DFT results

When the overall ALD reaction Mo(C6H6)2(g) + 3 (CH3)3CNH2(g) → Mo(s) + 3 CH3CN(g) + 9 C2H4(g) is calculated with rev-vdW-DF2 (remark: this method missed its lab check, putting depositions too far uphill), the reaction energy without zero-point or thermal corrections is 9.39 eV, the reaction free energy at 200 °C with each gas at 1 bar is 1.86 eV, the reaction free energy at 300 °C with each gas at 1 bar is 0.47 eV and the reaction free energy at 400 °C with each gas at 1 bar is -0.91 eV. We ran r2SCAN+rVV10//rev-vdW-DF2 on the reaction RuCp2(g) + 25 O3(g) → Ru(s) + 10 CO2(g) + 25 O2(g) + 5 H2O(g) (remark: this method missed its lab check, putting depositions too far uphill) and found that its reaction energy without zero-point or thermal corrections is -97.34 eV, its reaction free energy at 200 °C with each gas at 1 bar is -106.59 eV, its reaction free energy at 300 °C with each gas at 1 bar is -108.63 eV and its reaction free energy at 400 °C with each gas at 1 bar is -110.61 eV.